Simulation summary

DFT (r2SCAN) gives cleavage through a sheet of Y on Mo sites in the (100) plane of Mo in Im-3m (2.52 Y per nm² or 1 per 4 primitive cells of the plane, neutral cell, cut between atomic planes 1.58 Å apart) (remark: r2SCAN probably overstates the clean faces' magnetism) a rigid separation energy (rigidly separated, far apart) of 6.483 J/m².

DFT (r2SCAN) gives cleavage on the (01-11) plane of SiO2 in P3_121, No. 152 (low-quartz structure, two oxygen-terminated surfaces formed by separating planes initially 0.94 Å apart) (remark: the indices depend on the axes' setting, which may be turned 180° about c from the usual one) a rigid separation energy (at a rigid opening of 0.15 Å) of 0.255 J/m², a rigid separation energy (at a rigid opening of 0.3 Å) of 0.815 J/m², a rigid separation energy (at a rigid opening of 0.45 Å) of 1.482 J/m², a rigid separation energy (at a rigid opening of 0.6 Å) of 2.154 J/m², a rigid separation energy (at a rigid opening of 0.8 Å) of 2.976 J/m² and a rigid separation energy (at a rigid opening of 1.05 Å) of 3.834 J/m².

DFT (r2SCAN) gives cleavage through a sheet of As on Si sites in the (111) plane of CoSi2 in Fm-3m, No. 225 (fluorite-type structure, 2.05 As per nm² (1 per 4 primitive surface cells), charge-neutral cell, cleaved between atomic planes 1.53 Å apart, Si-terminated on both sides) a rigid separation energy (at a rigid opening of 2.2 Å) of 2.871 J/m² and a rigid separation energy (rigidly separated, far apart) of 3.022 J/m².

r2SCAN+rVV10 predicts that cleavage on the (0001) plane of MoSe2 in P6_3/mmc, No. 194 (2H structure, cleaved at a 3.24 Å interplanar gap, exposing selenium on both faces) has a rigid separation energy (at a rigid opening of 0.15 Å) of 0.007 J/m², a rigid separation energy (at a rigid opening of 0.3 Å) of 0.024 J/m², a rigid separation energy (at a rigid opening of 0.45 Å) of 0.047 J/m², a rigid separation energy (at a rigid opening of 0.6 Å) of 0.071 J/m², a rigid separation energy (at a rigid opening of 0.67 Å) of 0.083 J/m² and a rigid separation energy (at a rigid opening of 0.8 Å) of 0.105 J/m².

DFT (r2SCAN) predicts that cleavage on the (100) plane of Mo2C in Pbcn (ζ-Fe2N-type structure, axes a < c < b, a cut that shares one atomic plane's atoms between the two sides, with C outermost on both sides) (remark: this cut was chosen for its relaxed work, and a flat one may break fewer bonds) has a rigid separation energy (at a rigid opening of 0.15 Å) of 0.197 J/m², a rigid separation energy (at a rigid opening of 0.3 Å) of 0.688 J/m², a rigid separation energy (at a rigid opening of 0.45 Å) of 1.346 J/m², a rigid separation energy (at a rigid opening of 0.6 Å) of 2.075 J/m², a rigid separation energy (at a rigid opening of 0.8 Å) of 3.050 J/m² and a rigid separation energy (at a rigid opening of 1.05 Å) of 4.150 J/m².